Calculations on gaseous PtBrF5 with PBE0-D3(BJ)//ωB97X-D3(BJ) (remark: the singlet is spin-contaminated, so the true gap may be twice this; strong spin-orbit coupling is left out) yield an E(singlet) − E(triplet) of 6.2 kJ mol⁻¹.

With HISS, we obtain for a Ta-on-Hf substitution (Ta_Hf) in ordered Hf₀.₅Zr₀.₅O₂ (space group Pc, no. 7) (net spin moment: 0 μB for charge +1, 1 μB for charge 0) (remark: this method missed its lab check) a trap level Et − Ev (0/+1) of 5.17 eV and a trap depth Ec − Et (0/+1) of 1.33 eV.

With r2SCAN on HSE06 geometries, we obtain for F on O's site next to Y on Hf's site in monoclinic HfO2 (space group P21/c) (charge +1, spin 1/2, on the O site with 3 Hf at a mean 2.08 Å, about C1 symmetry, nucleus: Hf with 7 O at 2.04 to 2.25 Å, 3.49 Å from the atom with the most spin) (remark: the isotropic part lacks core polarization) an A_iso(¹⁷⁷Hf) of -5.54 MHz and a ¹⁷⁷Hf dipolar HFC A_dip (A∥ = A_iso + 2A_dip) of -0.06 MHz.

With r2SCAN+rVV10//rev-vdW-DF2, we obtain for MoF5 adsorbed on Si-terminated tetragonal MoSi2(112) precovered with 6.5 Cl per nm² (1.24 nm² cell) (remark: the same calculation in rev-vdW-DF2 missed its lab check on clean surfaces; the surface itself rearranges; the layer rearranges into a higher form than its reference, and a lower one may exist; may include a further rebuilding of the surface) an energy of adsorption (negative = exothermic) of -1.63 eV.

With LC-ωPBE-D3(BJ)/SMD//B3LYP-D4, we obtain for the H₃O⁺-assisted cleavage of the Si-Si bond in the silicon model cluster Si(SiH₃)₃-SiH₃ by HF in water (3 further explicit waters, etchant at 1 mol/L, its parts already together, an alternative to the lowest path found, dissociative path) (remark: this method missed its lab check) a maximum Gibbs energy rise from the reactants or any minimum to a later transition state at 25 °C of 196.3 kJ mol⁻¹.

Calculations on a freestanding 0.79-nm-thick (0001)-oriented thin film of Co (space group P6₃/mmc, no. 194) (4 atomic planes, ordered array of 9.6 N adatoms per nm² on the upper surface, at 300 K, current flow in the [112̄0] direction) with r2SCAN on rescaled PBEsol geometries (remark: not checked against measurements; a lower magnetic state may have been missed) yield a ballistic electrical conductance per unit transverse length of 8.27 G₀/nm, a ballistic conductance per unit area of 0.801 ×10¹⁵ S/m², a bulk-normalized ballistic conductance per area of 0.755, a ratio of electrical conductivity to that of the bulk for a common constant relaxation time of 0.435, a ratio of majority-spin to total ballistic conductance of 43 % and a fraction of the adsorbate-free film's ballistic conductance along the same lattice direction of 0.771.

With harmonic transition-state theory on optB88-vdW//rev-vdW-DF2, we obtain for Ir(acac)(CO)₂* → Ir(acac)(CO)* + CO* on Ir(211) (H precoverage 5.5 nm⁻²) (1.82 nm² cell, acac: acetylacetonate) (remark: the same calculation in rev-vdW-DF2 missed its lab check on clean surfaces' barriers; an adsorbed state may be short-lived; may be too fast, as any rise to the separated fragments isn't counted) a log₁₀ of the forward rate constant kf (s⁻¹) at 200 °C of 12.7, a log₁₀ of the forward rate constant kf (s⁻¹) at 300 °C of 12.7 and a log₁₀ of the forward rate constant kf (s⁻¹) at 400 °C of 12.7.

With r2SCAN on HSE06 geometries, we obtain for the complex formed by a Cl-on-O substitution and a Ta-on-Zr substitution (Cl_O–Ta_Zr) in monoclinic ZrO₂ (space group P2₁/c, no. 14) (charge +1, spin 1/2, on the O site with 3 Zr at a mean 2.09 Å, about C1 symmetry, nucleus: Zr with 7 O at 2.04 to 2.32 Å, 4.0 Å from the atom with the most spin) (remark: hardly checked against measurements for such a metal; the isotropic part lacks core polarization; in a test radical the isotropic part was over 25% off the all-electron value) a Zr-91 spin-dipolar hyperfine constant A_dip (A∥ = A_iso + 2A_dip) of 0.81 MHz.

Calculations on a Zn atom (bonded to 4 O; 3.30 Å from the defect) at interstitial H (charge +1; as a hydroxyl; nearest metals Ga at 2.3 Å, Ga at 2.6 Å, In at 2.7 Å, Ga at 2.8 Å and In at 3.0 Å) in In-Ga-Zn oxide (amorphous, 1:2:1 metal atomic ratio) with LAK on r2SCAN geometries (remark: such values missed their lab check; a learned potential made the glass) yield a ⁶⁷Zn C_Q of -12.1 MHz.

Calculations on an O atom (bonded to C and Si, and to Cu of the surface; one of 2 alike) of intact adsorbed SiMe(OMe)3 on uncovered (111) face of copper (adsorbed at a surface density of 1.14 × 10¹⁴ per cm²) with r2SCAN ΔSCF on r2SCAN+rVV10 geometries (remark: not checked against measurements) yield an initial-state part of the O 1s shift (relative to O bonded to C and Si in gaseous SiMe(OMe)3, after adding the adsorbate-free surface's work function) of 2.25 eV.

Calculations on H₂ adsorbed on Ru/Si-terminated CsCl-type RuSi(110) precovered with 15.4 F per nm² (periodic surface cell of 0.97 square nanometres) with rev-vdW-DF2 (remark: this method missed its lab check on clean surfaces; the surface itself rearranges; the layer rearranges into a lower form than its reference; an adsorbed state may be short-lived; the layer has a lower arrangement that the search missed; the search may have missed a lower arrangement of the layer; may include a further rebuilding of the surface; the layer is metastable) yield an energy of adsorption (negative = exothermic) of 0.46 eV and an adsorption energy relative to that on the clean surface (positive = destabilized) of 0.81 eV.

Calculations on diffusion of the O self-interstitial along the Σ13 (510)[001] symmetric tilt grain boundary in rock-salt MgO (charge state q = 0) with hybrid DFT (HSE06) (remark: the same calculation in r2SCAN missed its lab check) yield a migration energy along [15̄0] of 3.10 eV.

Calculations on the ligand transfer F* + SiBr4 → Br* + SiFBr3, which hands Br to a top Zr atom (originally bonded to 6 F) on β-ZrF₄ (100) surface (in-plane supercell area: 1.54 nm2) with ωB97M-V//r2SCAN+rVV10 (remark: r2SCAN+rVV10 missed its lab check on barriers) yield an intrinsic barrier from the adsorbed state of 0.81 eV, a transition state energy with respect to the separated reactants of 0.21 eV, a reverse barrier height referenced to the adsorbed products of 0.93 eV and an overall energy barrier, desorption included (largest energy rise from any state to any later state) of 0.81 eV.

With transition-state theory on HSE06-D3(BJ)//r2SCAN+rVV10, we obtain for the reaction O-H* + ReF6 → O-ReF5* + HF (first ligand exchange) on α-cristobalite SiO₂(101) with single silanols (one OH per surface Si) at 4.9 per nm² (1.63 nm² simulation cell) (remark: r2SCAN+rVV10 missed its lab check on barriers) a log10 of the rate constant in s⁻¹ from the adsorbed state at 300 °C of 5.6 and a log10 of the rate constant in s⁻¹ from the adsorbed state at 400 °C of 6.3.

With PBE0-D3(BJ)//ωB97X-D3(BJ), we obtain for gaseous PMe2(NiPr2) (name: (diisopropylamino)dimethylphosphine) (remark: not checked against measurements) a vertical ionization potential of 7.56 eV and an adiabatic ionisation potential (AIP) of 6.83 eV.

Calculations on the reaction CH3* → CH2* + H* (decomposition of an adsorbed fragment; the group's H moves to a surface Ga atom that is two bonds from its site, and its C atom bonds to a surface As atom that is bonded to its site) at two bonded surface atoms (Ga-CH3 and As-H) on otherwise clean GaAs(110) (1.35 nm² cell) with rev-vdW-DF2//r2SCAN+rVV10 (remark: not checked against measurements) yield an energy of reaction of 1.31 eV.

Calculations on the etch step (*Ge)(*GeF)2GeF + H2O(g) → (*Ge)(*GeF)GeF(OH) + *GeHF (H2O breaking the Ge-Ge chain bond) on Ge(110):F (1 F per top Ge) (lateral cell size: 1.36 nm²) with HSE06-D3(BJ)//r2SCAN+rVV10 (remark: r2SCAN+rVV10 missed its lab check on barriers) yield a ΔE‡ relative to the adsorbed reactants of 1.90 eV, a TS energy relative to isolated reactants of 1.42 eV and a reverse activation energy of 0.77 eV.

With r2SCAN + T-matrix, we obtain for Ar at an interstitial site (Arᵢ) in diamond cubic Si (space group Fd3̄m, no. 227) (charge-neutral) (remark: not checked against measurements) a lowest frequency of resonant phonon scattering, identified from phase shifts, sharp or broad of 7.5 THz.

Calculations on an In atom (bonded to 5 O and 1 H; to 5 O without the defect; 2.00 Å from the defect) at interstitial H (charge -1; as H on metal; nearest metals In at 1.8 Å, In at 2.0 Å, In at 3.1 Å, In at 3.2 Å and In at 3.2 Å) in amorphous form of In₂O₃ with HSE06 on r2SCAN geometries (remark: such values missed their lab check, which had only other elements; a learned potential made the glass; usually not the lowest form at this charge; the sign means little, as η is near 1) yield a C_Q (e²qQ/h) of ¹¹⁵In of -126 MHz.

Calculations on an O atom (in C6H17HfN2O; bonded to H and Hf, and to La of the surface; accepting an H bond from O) of the adsorbed product of the step O-Hf(NEtMe)3* + H2O → O-Hf(NEtMe)2(OH)* + HNEtMe (earlier: Hf(NEtMe)4 binds at O-H and loses NEtMe as HNEtMe) on hydroxylated hexagonal La₂O₃(0001) (10.0 OH/nm²) (adsorbed at a surface density of 0.83 × 10¹⁴ per cm²) with r2SCAN ΔSCF on r2SCAN+rVV10 geometries (remark: not checked against measurements; one of several forms of this termination; the surface is metastable, as it has a lower form; the product may have lower forms) yield an initial-state part of BE(O 1s) − BE(1s of O bonded to 2 H in H₂O gas) of -1.82 eV.

Calculations on the complex formed by a C-on-Si antisite and a Ti-on-Si substitution (C_Si–Ti_Si) in 4H-SiC (4H polytype, charge -1, spin 1/2, on the quasi-cubic site of Si and the quasi-cubic site of Si, about C1 symmetry, nucleus: Ti with 4 C at 2.05 to 2.10 Å, part of the defect and with the most spin) with DD-PBE0 on HSE06 geometries (remark: transition-metal guests' couplings missed their lab check; the orbital term is left out, and may be large) yield an axial component of the ⁴⁷Ti hyperfine tensor, (A∥ − a_iso)/2 of -10.9 MHz.

Calculations on a single Ti atom adsorbed on Ag(100) with transition-state theory on PBEsol with r2SCAN+rVV10's prefactor (remark: the same calculation in r2SCAN+rVV10 missed its lab check on barriers) yield an adatom hop rate per path along the easy diffusion direction at 25 °C of 11 s⁻¹, an adatom hop rate per path along the easy diffusion direction at 100 °C of 2400 s⁻¹, an adatom hop rate per path along the easy diffusion direction at 250 °C of 1.1e+06 s⁻¹ and an adatom hop rate per path along the easy diffusion direction at 400 °C of 3.4e+07 s⁻¹.

Calculations on an ordered monolayer of the phosphonic acid C7H9O3P (R-PO(OH)2 → RPO3H* + ½ H2, R = benzyl) on bare TiN(100) (4.48 molecules per nm², 2 per cell) with r2SCAN+rVV10 on rev-vdW-DF2 geometries (remark: not checked against measurements) yield an energy of reaction per attached molecule starting from the unfunctionalised substrate and the gas (negative if downhill) of -3.73 eV and a substrate work function before coating of 2.79 eV.

With optB88-vdW//rev-vdW-DF2, we obtain for the reaction MoCp(CO)2(NO)* + H* → Mo(CO)2(NO)* + CpH* on Mo(321) precovered with 10.8 H per nm² (periodic surface cell of 1.67 square nanometres) (remark: the same calculation in rev-vdW-DF2 missed its lab check on clean surfaces' barriers; an adsorbed state may be short-lived; the layer rearranges into a higher form than its reference, and a lower one may exist; only an estimate, as no saddle converged; further bonds break past the saddle) an activation energy relative to the separately adsorbed reactants of 2.81 eV.